[r2SCAN on r2SCAN+rVV10 geometries] freestanding HfO2 membrane with (001) faces and 6 cation layers, derived from the monoclinic P21/c polymorph, 2×1 cell, bare, doped with 2 Y for Hf and 1 O vacancy per 53 Å² cell, dopants in the second cation layer (remark: not checked against measurements; includes a move of the O vacancy to the surface): solution energy (taking up bixbyite Y2O3 and giving off monoclinic HfO2) = 0.404 eV per Y, change on doping in the vacuum-level step (face near the dopants minus far face) = -1.13 eV
[LDA on r2SCAN+rVV10 geometries] a free-standing (101) film of 6 cation layers cut from tetragonal (P42/nmc) ZrO2, indexed on a 3.6 × 3.6 × 5.2 Å cell, 1×2 cell, bare, doped with 2 Y for Zr and 1 O vacancy per 91 Å² cell, dopants in the second cation layer (remark: not checked against measurements): solution energy (taking up bixbyite Y2O3 and giving off monoclinic ZrO2) = -0.588 eV per Y, change on doping in the vacuum-level step (face near the dopants minus far face) = -0.50 eV
[r2SCAN on r2SCAN+rVV10 geometries] a free-standing (0001) film of 7 cation layers cut from α (corundum, R-3c) Al2O3, indexed on a 4.8 × 4.8 × 13.0 Å cell, 2×2 cell, bare, doped with 1 Y for Al per 78 Å² cell, dopants in the middle layers (remark: not checked against measurements): solution energy (taking up bixbyite Y2O3 and giving off corundum) = 2.740 eV per Y, magnitude of the change on doping in the vacuum-level step = 0.39 eV
[LDA on r2SCAN+rVV10 geometries] freestanding Hf0.5Zr0.5O2 membrane with (-111) faces and 6 cation layers, derived from the monoclinic P21/c polymorph, Hf and Zr in alternate planes, bare, doped with 2 Y for Hf and 1 O vacancy per 44 Å² cell, dopants in the outermost cation layer (remark: not checked against measurements): solution energy (taking up bixbyite Y2O3 and giving off monoclinic HfO2) = -0.405 eV per Y, change on doping in the vacuum-level step (face near the dopants minus far face) = -1.07 eV